Simulation summary

1. Ba2AgAu4Bi3 (P-4m2): mBEEF (remark: doubtful: it includes the strain energy of another functional's geometry) formation energy from the elements -0.63 eV per atom
2. Cu2InBSe4 (I-4): r2SCAN formation energy from the elements -0.34 eV per atom
3. Ti3Si (Pm-3n): LDA formation energy from the elements -0.53 eV per atom
4. Ti6Al2C (P4/mmm): HSE06 formation energy from the elements -0.49 eV per atom
5. chalcopyrite AgInSe2 (I-42d): r2SCAN+SOC formation energy from the elements -0.54 eV per atom [experimental value: formation enthalpy -241.8 kJ/mol]
6. LaScSe3 (Pnma): HSE06 (remark: doubtful: it includes the strain energy of another functional's geometry) formation energy from the elements -2.15 eV per atom
7. Cd3Zn2Se3STe (Cm): HSE06 formation energy from the elements -0.75 eV per atom
8. Ga2Al2AsSb3 (P3m1): PBEsol formation energy from the elements -0.13 eV per atom
9. In2GaPAs2 (I-4m2): PET-MAD-S 1.6 (machine-learned potential) formation energy from the elements -0.39 eV per atom
10. BaAs2N (C2/m): revTPSS (remark: doubtful: it includes the strain energy of another functional's geometry) formation energy from the elements -0.27 eV per atom
11. Sn3Sb2Se6 (P-31m): LDA formation energy from the elements -0.23 eV per atom
12. Li5InF8 (I-4m2): SevenNet-0 (machine-learned potential) formation energy from the elements -2.77 eV per atom
13. Ca2AuSn (P4/mmm): r2SCAN+SOC formation energy from the elements -0.77 eV per atom
14. CsK4F5 (C2/m): r2SCAN+D3(BJ) (remark: doubtful: it includes the strain energy of another functional's geometry) formation energy from the elements -2.94 eV per atom
15. Cu3In2Te2 (R-3m): HSE06 (remark: doubtful: it includes the strain energy of another functional's geometry) formation energy from the elements -0.09 eV per atom
16. Nb6IrPt (Pm-3): LDA formation energy from the elements -0.43 eV per atom
17. BaSr3AsSe2I (Pm): PET-OMat-S+D3(BJ) (machine-learned potential) formation energy from the elements -1.78 eV per atom
18. LaAsO3 (R3m): PBEsol formation energy from the elements -2.42 eV per atom
19. Mg3CuGa3Ge2 (P-62m): r2SCAN formation energy from the elements -0.14 eV per atom
20. KIrSe2 (R3m): PET-OMat-S (machine-learned potential) formation energy from the elements -0.62 eV per atom
21. CdInGaSe2Te2 (C2): r2SCAN+D3(BJ) formation energy from the elements -0.59 eV per atom
22. TlScF6 (R-3): r2SCAN+rVV10 formation energy from the elements -3.13 eV per atom
23. RbNaPtF6 (P312): HSE06 formation energy from the elements -2.24 eV per atom
24. Zr6RhNi (Pm-3): r2SCAN+rVV10 formation energy from the elements -0.19 eV per atom